Simulation summary

Compound & Symmetry & Functional & Calculated smallest direct gap [eV] \\
\hline
Ba2PbTe3 & No. 164 & r2SCAN0 & 3.162 \\